- Hf4Ta2Zn3C3 (C2/c, monoclinic): DFT (r2SCAN) Hf 5d contribution to N(EF) in states per eV per Hf atom 0.52, Ta 5d contribution to N(EF) in states per eV per Ta atom 0.52, Zn 3d contribution to N(EF) in states per eV per Zn atom 0.015, C 2p contribution to N(EF) in states per eV per C atom 0.078